harmonic transition-state theory on r2SCAN+rVV10//rev-vdW-DF2 predicts that the reaction Ru(CH2CHCHCH2)(PhEt)* + O* → Ru(CH2CHCHCH)(PhEt)* + OH* on Ru(10-11) (PhEt: ethylbenzene) (remark: the same calculation in rev-vdW-DF2 missed its lab check on barriers) has a log10 of the forward rate constant in s⁻¹ (200 °C, per site at unit coverages) of -3.2, a log10 of the forward rate constant in s⁻¹ (300 °C, per site at unit coverages) of -0.3, a log10 of the forward rate constant in s⁻¹ (400 °C, per site at unit coverages) of 1.8 and a log10 of the backward rate constant in s⁻¹ (300 °C, per site at unit coverages) of 3.8.
harmonic transition-state theory on rev-vdW-DF2 predicts that the reaction NH3* + F* → NH2* + HF* on Mo(110) precovered with 7.1 F per nm² (1.12 nm² cell) (remark: this method missed its lab check on clean surfaces' barriers; the layer rearranges into a higher form than its reference, and a lower one may exist) has a log10 of the forward rate constant in s⁻¹ (200 °C, per site at unit coverages) of 3.9, a log10 of the forward rate constant in s⁻¹ (300 °C, per site at unit coverages) of 5.5 and a log10 of the forward rate constant in s⁻¹ (400 °C, per site at unit coverages) of 6.6.